Relaxed structures from a DFT study of the ligand transfer F* + SiCl2(CH3)2 → Cl* + SiFCl(CH3)2, which hands Cl to a top Zr atom (originally bonded to 6 F) on amorphous ZrF4

They can include metastable forms and reference structures, such as a clean host or a free molecule. Learned potentials proposed many of the starting structures, and made any amorphous part.

A slab (C2Cl2F84H6SiZr21), relaxed in r2SCAN+rVV10 with the first 29 atoms held:
116
Lattice="11.8 0 0 0 11.8 0 0 0 27.5" pbc="T T F"
F 5.17 3.667 6
F 0.532 4.225 6.299
F 5.885 0.834 6.603
F 3.021 1.759 6.646
F 0.841 9.251 6.901
F 9.832 0.775 7.142
Zr 4.769 2.257 7.186
F 8.232 7.753 7.41
F 10.081 3.403 7.685
F 5.358 6.38 7.696
F 0.776 6.566 7.722
Zr 11.765 4.638 8.037
F 10.121 5.927 7.964
F 6.467 2.883 8.49
F 3.026 7.664 8.563
Zr 1.106 8.451 8.568
F 0.235 2.608 8.72
F 3.941 3.478 8.74
F 10.767 8.273 8.673
F 2.725 10.107 8.707
Zr 10.246 1.605 8.766
F 4.37 0.72 8.857
F 1.751 4.505 8.991
F 11.655 0.06 9.06
Zr 8.93 7.241 9.077
F 4.989 9.115 9.229
Zr 4.928 7.051 9.395
F 8.822 0.213 9.552
F 8.221 5.291 9.582
F 6.933 7.456 9.732
F 8.897 2.819 9.779
F 8.556 9.286 9.778
Zr 4.126 10.892 9.971
F 11.129 4.884 10.106
F 5.767 5.198 10.1
F 3.424 5.908 10.124
F 0.643 9.708 10.079
F 6.308 10.949 10.057
F 0.783 7.113 10.241
Zr 7.021 3.525 10.332
Zr 3.12 3.907 10.595
F 2.255 11.647 10.566
F 2.146 2.291 10.7
F 10.877 1.416 10.859
F 5.015 3.017 10.899
F 9.989 7.076 10.891
F 7.047 1.678 11.027
Zr 8.115 10.829 11.078
Zr 0.298 11.565 11.116
F 10.275 10.609 11.164
F 3.551 9.509 11.386
F 1.432 4.778 11.467
F 4.971 7.472 11.497
F 4.484 0.236 11.639
Zr 11.648 6.091 11.777
F 7.732 4.138 12.105
F 2.433 7.258 12.252
F 8.283 9.234 12.344
F 8.879 0.402 12.367
F 3.894 4.627 12.381
F 0.741 10.169 12.508
F 6.587 11.034 12.519
F 10.074 5.114 12.632
F 0.826 0.951 12.661
F 11.625 7.844 12.815
F 8.057 6.697 13.054
Zr 3.887 8.197 13.137
F 2.28 3.122 13.529
F 0.574 5.515 13.589
F 4.389 10.172 13.642
Zr 5.234 0.341 13.723
F 4.998 2.424 13.69
F 5.979 8.287 13.673
F 3.199 0.651 13.936
F 9.081 2.751 13.906
F 6.195 4.747 13.936
F 10.554 10.906 13.941
Zr 8.295 4.807 14.109
F 4.145 6.461 14.118
F 7.132 1.112 14.163
F 2.216 8.82 14.236
Zr 7.921 8.406 14.375
Zr 9.194 0.688 14.477
Zr 4.077 4.19 14.481
F 9.95 8.487 14.55
Zr 0.163 9.388 14.47
F 8.203 10.573 14.544
F 11.137 1.392 14.676
F 1.181 11.197 14.749
Zr 1.496 1.542 14.767
F 10.235 5.14 15.168
F 2.399 5.183 15.384
F 8.107 6.554 15.352
F 0.393 7.397 15.385
F 0.547 3.377 15.457
F 5.258 11.721 15.542
F 3.243 2.655 15.606
Zr 0.385 5.381 15.69
F 7.876 3.997 15.756
F 7.124 8.805 16.031
F 4.896 4.595 16.127
F 8.965 0.777 16.323
F 11.541 9.743 16.263
F 1.441 1.146 16.595
Cl 3.514 7.949 16.875
H 6.303 6.14 17.529
F 0.262 5.476 17.561
H 3.449 4.825 18.196
H 6.632 7.757 18.179
C 6.12 6.814 18.366
Si 4.316 7.081 18.604
C 3.332 5.568 18.986
H 2.275 5.801 19.108
H 6.535 6.365 19.272
H 3.694 5.132 19.92
Cl 4.024 8.46 20.099

A slab (C2Cl2F84H6SiZr21), relaxed in r2SCAN+rVV10 with the first 29 atoms held:
116
Lattice="11.8 0 0 0 11.8 0 0 0 27.5" pbc="T T F"
F 5.17 3.667 6
F 0.532 4.225 6.299
F 5.885 0.834 6.603
F 3.021 1.759 6.646
F 0.841 9.251 6.901
F 9.832 0.775 7.142
Zr 4.769 2.257 7.186
F 8.232 7.753 7.41
F 10.081 3.403 7.685
F 5.358 6.38 7.696
F 0.776 6.566 7.722
Zr 11.765 4.638 8.037
F 10.121 5.927 7.964
F 6.467 2.883 8.49
F 3.026 7.664 8.563
Zr 1.106 8.451 8.568
F 0.235 2.608 8.72
F 3.941 3.478 8.74
F 10.767 8.273 8.673
F 2.725 10.107 8.707
Zr 10.246 1.605 8.766
F 4.37 0.72 8.857
F 1.751 4.505 8.991
F 11.655 0.06 9.06
Zr 8.93 7.241 9.077
F 4.989 9.115 9.229
Zr 4.928 7.051 9.395
F 8.822 0.213 9.552
F 8.221 5.291 9.582
F 6.933 7.459 9.738
F 8.897 2.819 9.782
F 8.558 9.288 9.773
Zr 4.13 10.893 9.964
F 11.14 4.891 10.102
F 5.77 5.2 10.097
F 3.421 5.903 10.108
F 0.643 9.71 10.078
F 6.312 10.946 10.055
F 0.787 7.118 10.245
Zr 7.022 3.529 10.334
Zr 3.115 3.91 10.603
F 2.26 11.649 10.566
F 2.139 2.292 10.664
F 10.876 1.412 10.858
F 5.006 3.031 10.914
F 9.989 7.081 10.888
F 7.038 1.681 11.026
Zr 8.118 10.824 11.076
Zr 0.301 11.563 11.108
F 10.282 10.607 11.163
F 3.553 9.515 11.384
F 1.436 4.785 11.479
F 4.952 7.459 11.493
F 4.493 0.232 11.634
Zr 11.644 6.093 11.783
F 7.719 4.137 12.114
F 2.419 7.264 12.272
F 8.299 9.237 12.342
F 8.876 0.397 12.366
F 3.917 4.708 12.372
F 0.777 10.173 12.504
F 6.588 11.023 12.52
F 0.823 0.963 12.648
F 10.064 5.085 12.577
F 11.615 7.864 12.801
F 8.083 6.702 13.052
Zr 3.884 8.212 13.126
F 2.373 3.077 13.431
F 5.038 2.417 13.646
F 0.531 5.519 13.601
F 5.996 8.324 13.607
Zr 5.245 0.341 13.713
F 4.377 10.173 13.663
F 3.209 0.64 13.905
F 9.1 2.742 13.893
F 6.196 4.761 13.941
F 10.56 10.905 13.918
Zr 8.341 4.816 14.106
F 7.141 1.104 14.168
F 4.175 6.551 14.192
F 2.224 8.794 14.298
Zr 4.125 4.186 14.433
Zr 7.913 8.406 14.373
Zr 9.203 0.69 14.474
Zr 0.159 9.395 14.452
F 9.937 8.517 14.554
F 8.205 10.569 14.555
F 11.143 1.376 14.682
Zr 1.511 1.558 14.714
F 1.187 11.208 14.736
F 10.249 5.196 15.092
F 2.413 5.126 15.232
F 0.578 3.399 15.298
F 8.088 6.557 15.351
F 0.293 7.396 15.35
F 3.284 2.643 15.549
F 5.241 11.757 15.544
F 7.89 3.984 15.733
Zr 0.42 5.395 15.729
F 7.051 8.785 16.004
F 4.861 4.615 16.123
F 8.968 0.767 16.323
F 11.578 9.745 16.258
F 1.463 1.198 16.556
F 11.574 4.943 17.441
Cl 2.086 6.893 17.536
H 3.126 3.613 17.715
H 5.283 5.996 18.014
H 1.645 3.731 18.701
C 2.716 3.934 18.673
Si 3.075 5.704 19.015
C 4.83 6.248 18.974
H 4.91 7.323 19.136
H 3.19 3.331 19.452
H 5.386 5.74 19.764
Cl 2.198 6.264 20.776

A slab (C2Cl2F84H6SiZr21), relaxed in r2SCAN+rVV10 with the first 29 atoms held:
116
Lattice="11.8 0 0 0 11.8 0 0 0 27.5" pbc="T T F"
F 5.17 3.667 6
F 0.532 4.225 6.299
F 5.885 0.834 6.603
F 3.021 1.759 6.646
F 0.841 9.251 6.901
F 9.832 0.775 7.142
Zr 4.769 2.257 7.186
F 8.232 7.753 7.41
F 10.081 3.403 7.685
F 5.358 6.38 7.696
F 0.776 6.566 7.722
Zr 11.765 4.638 8.037
F 10.121 5.927 7.964
F 6.467 2.883 8.49
F 3.026 7.664 8.563
Zr 1.106 8.451 8.568
F 0.235 2.608 8.72
F 3.941 3.478 8.74
F 10.767 8.273 8.673
F 2.725 10.107 8.707
Zr 10.246 1.605 8.766
F 4.37 0.72 8.857
F 1.751 4.505 8.991
F 11.655 0.06 9.06
Zr 8.93 7.241 9.077
F 4.989 9.115 9.229
Zr 4.928 7.051 9.395
F 8.822 0.213 9.552
F 8.221 5.291 9.582
F 6.933 7.458 9.736
F 8.895 2.817 9.78
F 8.557 9.286 9.78
Zr 4.13 10.894 9.964
F 11.143 4.895 10.101
F 5.77 5.201 10.096
F 3.423 5.903 10.11
F 0.644 9.708 10.081
F 6.313 10.947 10.054
F 0.785 7.121 10.246
Zr 7.019 3.528 10.328
F 2.141 2.29 10.649
Zr 3.115 3.909 10.613
F 2.26 11.645 10.569
F 10.877 1.41 10.858
F 5.008 3.028 10.915
F 9.985 7.073 10.888
F 7.042 1.685 11.033
Zr 8.12 10.83 11.076
Zr 0.3 11.557 11.107
F 10.281 10.604 11.163
F 3.555 9.517 11.385
F 1.434 4.787 11.485
F 4.964 7.466 11.497
F 4.494 0.239 11.631
Zr 11.643 6.099 11.786
F 7.732 4.154 12.094
F 2.423 7.276 12.265
F 8.888 0.405 12.363
F 3.931 4.716 12.369
F 8.299 9.249 12.354
F 0.765 10.178 12.513
F 6.595 11.037 12.514
F 0.831 0.964 12.643
F 10.096 5.055 12.588
F 11.59 7.876 12.798
F 8.17 6.727 13.053
Zr 3.888 8.212 13.128
F 2.403 3.072 13.388
F 0.569 5.573 13.608
F 5.998 8.3 13.649
F 4.407 10.173 13.646
Zr 5.25 0.356 13.707
F 5.019 2.429 13.684
F 3.215 0.625 13.916
F 9.083 2.771 13.909
F 6.209 4.771 13.919
F 10.55 10.884 13.946
F 7.141 1.132 14.148
Zr 8.302 4.836 14.084
F 4.16 6.538 14.192
F 2.245 8.821 14.286
Zr 4.072 4.202 14.45
Zr 7.917 8.432 14.384
Zr 9.197 0.7 14.47
Zr 0.165 9.377 14.47
F 8.193 10.598 14.546
F 11.124 1.373 14.65
F 9.933 8.49 14.604
Zr 1.508 1.547 14.693
F 1.186 11.205 14.748
F 0.561 3.414 15.124
F 10.181 5.387 15.085
F 2.39 5.167 15.292
F 7.916 6.562 15.332
F 0.365 7.396 15.338
F 5.272 11.747 15.533
F 3.198 2.649 15.551
Zr 0.357 5.36 15.71
F 7.934 4.036 15.761
F 4.908 4.518 16.102
F 7.152 8.844 16.056
F 8.95 0.809 16.32
F 11.576 9.734 16.274
F 1.329 1.25 16.54
Cl 10.759 3.64 17.438
F 0.891 5.9 17.438
H 8.927 6.515 17.352
H 7.509 3.812 18.154
H 10.46 6.957 18.163
C 9.487 6.479 18.286
Si 9.639 4.745 18.883
H 8.931 7.055 19.03
C 8.078 3.799 19.085
H 8.284 2.764 19.357
H 7.474 4.25 19.876
Cl 10.766 4.679 20.584

A slab (ClF83Zr21), relaxed in r2SCAN+rVV10 with the first 29 atoms held:
105
Lattice="11.8 0 0 0 11.8 0 0 0 27.5" pbc="T T F"
F 5.17 3.667 6
F 0.532 4.225 6.299
F 5.885 0.834 6.603
F 3.021 1.759 6.646
F 0.841 9.251 6.901
F 9.832 0.775 7.142
Zr 4.769 2.257 7.186
F 8.232 7.753 7.41
F 10.081 3.403 7.685
F 5.358 6.38 7.696
F 0.776 6.566 7.722
Zr 11.765 4.638 8.037
F 10.121 5.927 7.964
F 6.467 2.883 8.49
F 3.026 7.664 8.563
Zr 1.106 8.451 8.568
F 0.235 2.608 8.72
F 3.941 3.478 8.74
F 10.767 8.273 8.673
F 2.725 10.107 8.707
Zr 10.246 1.605 8.766
F 4.37 0.72 8.857
F 1.751 4.505 8.991
F 11.655 0.06 9.06
Zr 8.93 7.241 9.077
F 4.989 9.115 9.229
Zr 4.928 7.051 9.395
F 8.822 0.213 9.552
F 8.221 5.291 9.582
F 6.933 7.457 9.733
F 8.897 2.819 9.781
F 8.556 9.285 9.775
Zr 4.128 10.893 9.966
F 11.126 4.884 10.106
F 5.766 5.198 10.096
F 3.421 5.911 10.122
F 0.644 9.707 10.079
F 6.31 10.947 10.055
F 0.779 7.114 10.243
Zr 7.021 3.526 10.33
Zr 3.121 3.915 10.604
F 2.256 11.65 10.562
F 2.15 2.297 10.699
F 10.878 1.413 10.858
F 5.013 3.03 10.913
F 9.987 7.079 10.891
F 7.041 1.68 11.025
Zr 8.117 10.826 11.077
Zr 0.299 11.56 11.114
F 10.279 10.604 11.163
F 3.548 9.511 11.377
F 1.428 4.783 11.467
F 4.966 7.464 11.494
F 4.487 0.239 11.633
Zr 11.64 6.088 11.778
F 7.723 4.133 12.108
F 2.426 7.268 12.262
F 8.294 9.236 12.344
F 8.883 0.396 12.365
F 3.883 4.661 12.395
F 0.76 10.161 12.506
F 6.588 11.035 12.517
F 10.061 5.119 12.628
F 0.826 0.946 12.658
F 11.625 7.842 12.816
F 8.042 6.7 13.048
Zr 3.89 8.213 13.124
F 2.278 3.117 13.517
F 0.555 5.501 13.593
F 5.986 8.315 13.639
F 4.38 10.184 13.637
Zr 5.239 0.354 13.713
F 5.003 2.433 13.689
F 3.202 0.656 13.923
F 9.09 2.743 13.898
F 6.176 4.77 13.924
F 10.561 10.895 13.943
Zr 8.282 4.801 14.108
F 7.138 1.112 14.159
F 4.142 6.532 14.183
F 2.243 8.809 14.286
Zr 7.923 8.399 14.374
Zr 9.198 0.685 14.476
Zr 4.076 4.2 14.494
Zr 0.171 9.38 14.466
F 8.206 10.564 14.549
F 9.955 8.483 14.563
F 11.141 1.382 14.673
F 1.19 11.19 14.742
Zr 1.5 1.539 14.756
F 10.226 5.113 15.167
F 8.122 6.54 15.345
F 0.548 3.371 15.435
F 2.386 5.203 15.37
F 0.404 7.378 15.375
F 5.255 11.733 15.533
F 3.242 2.658 15.597
F 7.839 3.96 15.728
Zr 0.368 5.363 15.692
F 7.089 8.773 16.013
F 4.889 4.608 16.128
F 8.971 0.772 16.322
F 11.576 9.723 16.267
F 1.447 1.144 16.584
Cl 0.269 5.462 18.006

A slab (C2Cl2F84H6SiZr21), relaxed in r2SCAN+rVV10 with the first 29 atoms held:
116
Lattice="11.8 0 0 0 11.8 0 0 0 27.5" pbc="T T F"
F 5.17 3.667 6
F 0.532 4.225 6.299
F 5.885 0.834 6.603
F 3.021 1.759 6.646
F 0.841 9.251 6.901
F 9.832 0.775 7.142
Zr 4.769 2.257 7.186
F 8.232 7.753 7.41
F 10.081 3.403 7.685
F 5.358 6.38 7.696
F 0.776 6.566 7.722
Zr 11.765 4.638 8.037
F 10.121 5.927 7.964
F 6.467 2.883 8.49
F 3.026 7.664 8.563
Zr 1.106 8.451 8.568
F 0.235 2.608 8.72
F 3.941 3.478 8.74
F 10.767 8.273 8.673
F 2.725 10.107 8.707
Zr 10.246 1.605 8.766
F 4.37 0.72 8.857
F 1.751 4.505 8.991
F 11.655 0.06 9.06
Zr 8.93 7.241 9.077
F 4.989 9.115 9.229
Zr 4.928 7.051 9.395
F 8.822 0.213 9.552
F 8.221 5.291 9.582
F 6.933 7.46 9.737
F 8.897 2.819 9.784
F 8.558 9.29 9.774
Zr 4.13 10.893 9.964
F 11.139 4.891 10.1
F 5.77 5.201 10.096
F 3.422 5.904 10.114
F 0.643 9.711 10.077
F 6.31 10.948 10.057
F 0.785 7.118 10.246
Zr 7.021 3.528 10.334
Zr 3.116 3.91 10.61
F 2.26 11.649 10.564
F 2.139 2.292 10.659
F 10.877 1.412 10.859
F 5.007 3.031 10.917
F 9.986 7.084 10.887
F 7.039 1.68 11.026
Zr 8.119 10.825 11.076
Zr 0.302 11.563 11.106
F 10.283 10.608 11.166
F 3.547 9.509 11.375
F 1.434 4.785 11.481
F 4.957 7.458 11.494
F 4.488 0.226 11.641
Zr 11.639 6.091 11.782
F 7.71 4.141 12.114
F 2.413 7.264 12.271
F 8.303 9.239 12.344
F 8.876 0.396 12.367
F 3.913 4.699 12.384
F 0.778 10.169 12.501
F 6.586 11.022 12.521
F 0.829 0.956 12.648
F 10.056 5.079 12.557
F 11.603 7.869 12.797
F 8.085 6.708 13.052
Zr 3.882 8.21 13.118
F 2.367 3.055 13.424
F 0.515 5.52 13.6
F 5.996 8.335 13.613
Zr 5.246 0.334 13.718
F 5.035 2.406 13.665
F 4.36 10.168 13.655
F 3.216 0.631 13.939
F 9.094 2.742 13.888
F 10.559 10.905 13.93
F 6.202 4.753 13.956
Zr 8.34 4.82 14.106
F 7.139 1.107 14.173
F 4.184 6.561 14.187
F 2.216 8.786 14.302
Zr 7.913 8.411 14.373
Zr 0.154 9.391 14.44
Zr 9.2 0.697 14.474
Zr 4.123 4.181 14.455
F 9.934 8.532 14.57
F 8.201 10.575 14.551
F 11.14 1.382 14.671
Zr 1.507 1.562 14.714
F 1.183 11.203 14.732
F 10.255 5.21 15.059
F 2.398 5.131 15.178
F 0.567 3.411 15.29
F 0.268 7.389 15.328
F 8.087 6.564 15.35
F 5.27 11.698 15.539
F 3.265 2.654 15.562
F 7.915 3.988 15.739
Zr 0.415 5.399 15.732
F 7.062 8.798 16.012
F 4.836 4.673 16.128
F 8.977 0.757 16.325
F 11.646 9.715 16.276
H 3.658 8.947 16.534
F 1.445 1.189 16.553
H 4.636 7.451 16.637
F 1.852 6.556 17.105
C 4.085 8.201 17.209
H 4.805 8.714 17.85
Cl 11.351 4.907 17.858
Si 2.769 7.398 18.206
H 1.093 9.163 18.391
C 1.581 8.478 19.089
Cl 3.529 5.95 19.411
H 0.814 7.88 19.583
H 2.095 9.07 19.848

A slab (C2Cl2F84H6SiZr21), relaxed in r2SCAN+rVV10 with the first 29 atoms held:
116
Lattice="11.8 0 0 0 11.8 0 0 0 27.5" pbc="T T F"
F 5.17 3.667 6
F 0.532 4.225 6.299
F 5.885 0.834 6.603
F 3.021 1.759 6.646
F 0.841 9.251 6.901
F 9.832 0.775 7.142
Zr 4.769 2.257 7.186
F 8.232 7.753 7.41
F 10.081 3.403 7.685
F 5.358 6.38 7.696
F 0.776 6.566 7.722
Zr 11.765 4.638 8.037
F 10.121 5.927 7.964
F 6.467 2.883 8.49
F 3.026 7.664 8.563
Zr 1.106 8.451 8.568
F 0.235 2.608 8.72
F 3.941 3.478 8.74
F 10.767 8.273 8.673
F 2.725 10.107 8.707
Zr 10.246 1.605 8.766
F 4.37 0.72 8.857
F 1.751 4.505 8.991
F 11.655 0.06 9.06
Zr 8.93 7.241 9.077
F 4.989 9.115 9.229
Zr 4.928 7.051 9.395
F 8.822 0.213 9.552
F 8.221 5.291 9.582
F 6.933 7.459 9.734
F 8.897 2.818 9.78
F 8.56 9.286 9.775
Zr 4.129 10.89 9.968
F 11.139 4.889 10.103
F 5.77 5.201 10.099
F 3.426 5.903 10.115
F 0.642 9.711 10.076
F 6.312 10.947 10.057
F 0.789 7.117 10.245
Zr 7.022 3.527 10.334
Zr 3.117 3.905 10.603
F 2.26 11.648 10.566
F 2.137 2.289 10.66
F 10.875 1.417 10.857
F 5.009 3.021 10.905
F 9.989 7.077 10.887
F 7.044 1.682 11.032
Zr 8.119 10.824 11.076
Zr 0.301 11.57 11.103
F 10.282 10.611 11.163
F 3.548 9.506 11.38
F 1.436 4.779 11.48
F 4.972 7.474 11.504
F 4.489 0.232 11.638
Zr 11.647 6.093 11.78
F 7.727 4.147 12.106
F 2.44 7.243 12.26
F 8.296 9.237 12.346
F 8.877 0.397 12.365
F 3.925 4.678 12.369
F 0.757 10.181 12.498
F 6.587 11.021 12.518
F 0.827 0.965 12.648
F 10.069 5.089 12.587
F 11.612 7.867 12.791
F 8.081 6.706 13.057
Zr 3.886 8.196 13.14
F 2.371 3.063 13.429
F 0.543 5.533 13.599
F 4.369 10.17 13.639
Zr 5.244 0.329 13.712
F 5.033 2.404 13.655
F 5.991 8.321 13.676
F 3.214 0.63 13.939
F 9.097 2.746 13.88
F 10.552 10.912 13.931
F 6.219 4.734 13.952
Zr 8.347 4.816 14.105
F 7.137 1.112 14.163
F 4.186 6.502 14.152
F 2.175 8.792 14.227
Zr 4.129 4.173 14.441
Zr 7.922 8.408 14.385
Zr 0.149 9.401 14.437
Zr 9.195 0.7 14.472
F 8.197 10.579 14.547
F 9.944 8.527 14.553
F 11.137 1.386 14.674
Zr 1.506 1.563 14.716
F 1.177 11.212 14.734
F 10.283 5.196 15.095
F 2.412 5.117 15.202
F 0.565 3.417 15.284
F 0.274 7.396 15.339
F 8.11 6.55 15.352
F 5.28 11.702 15.536
F 3.266 2.648 15.561
F 7.933 3.984 15.743
Zr 0.436 5.408 15.721
F 4.86 4.629 16.122
F 7.176 8.795 16.069
F 8.969 0.774 16.323
F 11.632 9.723 16.273
F 1.429 1.203 16.558
Cl 4.068 8.705 16.642
F 1.983 6.66 17.065
Cl 11.517 4.952 17.91
Si 2.989 7.581 17.986
H 4.652 5.807 18.149
H 1.252 9.268 18.315
C 4.103 6.424 18.863
C 1.892 8.672 18.968
H 3.533 5.77 19.526
H 4.827 6.98 19.462
H 1.256 8.074 19.625
H 2.48 9.354 19.584
